Computed values

r2SCAN+rVV10 run on BiSnO2Br in I4mm finished: D_calc = 7.36 g/cm^3, cohesive energy = 3.98 eV/atom
r2SCAN meta-GGA run on Ti3AlN in Pm-3m finished: D_calc = 4.41 g/cm^3, energy relative to the most stable decomposition products = 54 meV/atom, cohesive energy = 5.51 eV/atom, N(E_F) = 0.78 per eV per atom
r2SCAN meta-GGA run on LaMg3Mn2O8 in Amm2 finished: D_calc = 4.73 g/cm^3, energy relative to the most stable decomposition products = 357 meV/atom, cohesive energy = 5.19 eV/atom, N(E_F) = 0.06 per eV per atom
r2SCAN meta-GGA run on Ag2CdSnS4 in I-42m finished: D_calc = 4.86 g/cm^3, energy relative to the most stable decomposition products = 8 meV/atom, cohesive energy = 3.19 eV/atom; vs lab value: Ag2CdSnS4 (orthorhombic): density = 4.9521 g/cm³ (X-ray density)
r2SCAN+D4 run on Ta3Te2 in I4/mmm finished: D_calc = 11.72 g/cm^3, N(E_F) = 0.46 per eV per atom
r2SCAN meta-GGA run on Zn2SiS4 in I-42m finished: D_calc = 3.29 g/cm^3, energy relative to the most stable decomposition products = 5 meV/atom, cohesive energy = 3.66 eV/atom
r2SCAN meta-GGA run on Hf3Se2 in I4/mmm finished: D_calc = 10.52 g/cm^3, energy relative to the most stable decomposition products = 25 meV/atom, cohesive energy = 5.90 eV/atom, N(E_F) = 0.29 per eV per atom
r2SCAN meta-GGA run on MgHgSi2P4 in I-4 finished: D_calc = 4.01 g/cm^3, energy relative to the most stable decomposition products = -5 meV/atom, cohesive energy = 3.46 eV/atom
r2SCAN+rVV10 run on half-Heusler ZrPtSn finished: D_calc = 10.47 g/cm^3, energy relative to the most stable decomposition products = -252 meV/atom, cohesive energy = 6.34 eV/atom
r2SCAN meta-GGA run on Ta2CoSi2 in C2/m finished: D_calc = 11.38 g/cm^3, energy relative to the most stable decomposition products = 38 meV/atom, cohesive energy = 6.56 eV/atom, N(E_F) = 0.28 per eV per atom
r2SCAN+rVV10 run on Sm3BiO6 in Ia-3 finished: D_calc = 7.64 g/cm^3, energy relative to the most stable decomposition products = 26 meV/atom
r2SCAN+rVV10 run on CaCdSe2 in P-4m2 finished: D_calc = 4.09 g/cm^3, energy relative to the most stable decomposition products = 206 meV/atom, cohesive energy = 3.56 eV/atom
r2SCAN meta-GGA run on G-La2Si2O7 in P2_1/c finished: D_calc = 4.69 g/cm^3, energy relative to the most stable decomposition products = 5 meV/atom, cohesive energy = 6.86 eV/atom; vs lab value: density = 4.85 g/cm³ (monoclinic)
r2SCAN meta-GGA run on SrAlH5 in Pnma finished: D_calc = 2.27 g/cm^3, energy relative to the most stable decomposition products = 55 meV/atom, cohesive energy = 2.80 eV/atom
HSEsol run on Ag8In8Te15Br in C2 finished: D_calc = 5.93 g/cm^3, energy relative to the most stable decomposition products = 44 meV/atom
r2SCAN+rVV10 run on Cu3AsTe4 in I-42m finished: D_calc = 6.17 g/cm^3, energy relative to the most stable decomposition products = 10 meV/atom, cohesive energy = 3.21 eV/atom, N(E_F) = 0.28 per eV per atom